DFT results

- TaN [No. 189], C interstitial, another low site, C takes a site of N and pushes that atom out, C next to 5 Ta, host N displaced off the lattice sites, 0.02 Å from the nearest ideal N site, displaced host atom 3.9 Å away: DFT-r2SCAN C vibrational energy ħω (lowest of three modes, frozen host lattice) 86 meV, C LVM energy (middle of 3 modes, fixed host) 86 meV, highest vibrational mode energy ħω of C (host atoms fixed) 93 meV
- Ti5Si3 [No. 193], bound C–vacancy pair, with the vacancy on the Ti site,, energetically preferred Ti site, 5 Ti in the coordination shell of C: DFT-r2SCAN C vibrational energy ħω (lowest of three modes, frozen host lattice) 51 meV, C LVM energy (middle of 3 modes, fixed host) 65 meV, highest vibrational mode energy ħω of C (host atoms fixed) 65 meV